Computed values

Crystal, Space group, System, Method, Emission FWHM at 300 K for hole capture in charge state -1 [eV]
hexagonal RbMgF3, P63/mmc, "S on F's site, site 12k at 0.17 0.33 0.58", r²SCAN with HSE06 band edges, 0.65